DFT results

## non-crystalline SiO2 with 4.1 surface OH groups per square nanometer, reaction O-H* + SiH2(NEt2)2 → O-SiH2(NEt2)* + HNEt2 (SiH2(NEt2)2 = bis(diethylamino)silane) at a full inhibitor layer of (dimethylamino)trimethylsilane (bound by SiMe3(NMe2) + H* → SiC3H9* + C2H7N; 2.8 per nm²), less one molecule per cell,, lateral cell area: 1.45 nm²
HSE06-D3(BJ)//r2SCAN+rVV10 results
remark: not checked against measurements; one patch of a glass that a learned potential made; the slab has a lower form
transition-state energy (relative to the separated reactants): -0.20 eV
activation barrier (from the adsorbed state): 0.55 eV
shift of the transition-state energy by the inhibitor (inhibited less uninhibited surface, each at its best site): 0.71 eV
reaction energy (from the separated reactants to the adsorbed products): -1.09 eV
reaction energy (from the separated reactants to the separated products): -0.68 eV

## clean ruthenium (0001) surface, reaction Ru(cymene)(chd) → C16H21Ru* + H* (by C-H scission; Ru(cymene)(chd) = (1,3-cyclohexadiene)(p-cymene)ruthenium) at a full inhibitor layer of bis(dimethylamino)dimethylsilane (bound by SiMe2(NMe2)2 → SiC6H17N2* + ½ H2; 1.9 per nm²), less one molecule per cell,, lateral cell area: 1.57 nm²
rev-vdW-DF2//r2SCAN+rVV10 results
remark: not checked against measurements; the top may be a constrained point on the way into the layer
transition-state energy (relative to the separated reactants): -0.01 eV
shift of the transition-state energy by the inhibitor (inhibited less uninhibited surface, each at its best site): 1.82 eV

## a-Si3N4 with 4.3 NH2/nm² and 4.3 NH/nm², reaction RuO4 → RuO4* (in which the surface's Si-N bond parts) at a full inhibitor layer of hexafluoroacetylacetone (enol) (bound by Hhfac + NH2* → C5HO2F6* + NH3; 1.7 per nm²), less one molecule per cell,, lateral cell area: 1.16 nm²
rev-vdW-DF2//r2SCAN+rVV10 results
remark: not checked against measurements; a structure isn't fully relaxed; from a constrained structure, not a true saddle; its edge-sharing tetrahedra may be unusually reactive; one patch of a glass that a learned potential made; the slab has a lower form
transition-state energy (relative to the separated reactants): 2.67 eV
activation barrier (from the adsorbed state): 3.31 eV
shift of the transition-state energy by the inhibitor (inhibited less uninhibited surface, each at its best site): 2.34 eV

## clean tungsten (110) surface, reaction Mo(C6H6)2 → C12H11Mo* + H* (by C-H scission) at a full inhibitor layer of aniline (bound by aniline → C6H6N* + ½ H2; 2.0 per nm²), lateral cell area: 1.48 nm²
r2SCAN+rVV10 results
remark: not checked against measurements; a spectator ligand has slipped on or left its metal; a structure isn't fully relaxed; an unconfirmed saddle; other bonds change too
transition-state energy (relative to the separated reactants): 0.36 eV
shift of the transition-state energy by the inhibitor (inhibited less uninhibited surface, each at its best site): 4.21 eV